Calculated properties

r2SCAN+rVV10 gives PuPm₃Cs₃S₈ (R-3m, rhombohedral) (remark: 4f levels left out) a ΔE_f with SOC of -2.077 eV atom⁻¹.

r2SCAN+rVV10 gives HoPaS4 (P2/m) (remark: 4f levels left out) a ΔE_f with SOC of -2.005 eV atom⁻¹.

r2SCAN+rVV10 predicts that PaPmBa₂S₆ (P2₁/c, monoclinic) (remark: 4f levels left out) has a ΔE_f with SOC of -2.301 eV atom⁻¹.

r2SCAN+rVV10 predicts that PaDySe₄ (C2/m, monoclinic) (remark: 4f levels left out) has a ΔE_f with SOC of -1.775 eV atom⁻¹.